Simulation summary

Crystal & Space group & Case & Theory & Remark & Result \\
\hline
SnAgYTe$_3$ & P2$_1$/m & - & r²SCAN+SOC & - & orientationally averaged effective hole mass (harmonic average) 0.436 m_e \\
ZnCaO$_2$ & Pnma & - & HISS & doubtful & orientationally averaged effective hole mass (harmonic average) 1.238 m_e \\
CdNa$_2$SiSe$_4$ & I-42m & - & AM05 & - & orientationally averaged effective hole mass (harmonic average) 0.883 m_e \\
W2S3Te & C2/m & - & BEEF-vdW & - & orientationally averaged effective hole mass (harmonic average) 0.841 m_e \\
SnSe & P2$_1$/m & sheet, 4 layers thick & DFT (PBEsol) & doubtful: the cells may differ in a second way, such as a distortion that only some of them made, so their differences needn't come from the stated change & orientationally averaged effective hole mass (harmonic average) 0.151 m_e \\
ThOHCl & R-3m & - & r²SCAN+D3(BJ) & - & orientationally averaged effective hole mass (harmonic average) 0.938 m_e \\
ordered BeHg$_{0.5}$Zn$_{0.5}$Te$_2$ & P3m1 & - & DFT (r2SCAN) & - & orientationally averaged effective hole mass (harmonic average) 0.303 m_e \\
Na$_4$SiCN$_4$ & C2/m & - & DFT (LDA) & - & orientationally averaged effective hole mass (harmonic average) 2.135 m_e; mixing enthalpy with respect to C2/m Na$_2$CN$_2$ and C2/m Na$_2$SiN$_2$ 27.18 meV/atom \\
Cs2Mg2Zn6AsP5 & Fmm2 & - & mBJ & - & orientationally averaged effective hole mass (harmonic average) 0.580 m_e \\
Bi$_3$InSSeTe$_4$ & Cm & - & r²SCAN+D3(BJ) & doubtful & orientationally averaged effective hole mass (harmonic average) 0.301 m_e \\
ZnAgPS$_2$O$_2$ & C2 & - & DFT (r2SCAN) & - & orientationally averaged effective hole mass (harmonic average) 0.904 m_e \\
HfCs$_2$Br$_5$I & I4mm & - & DFT (r2SCAN) & - & orientationally averaged effective hole mass (harmonic average) 0.974 m_e; G$_H$ 6.12 GPa; isotropic Young's modulus in the Voigt–Reuss–Hill (VRH) scheme 15.45 GPa; c$_{11}$ 19.82 GPa; c$_{12}$ 4.85 GPa; c$_{13}$ 8.04 GPa \\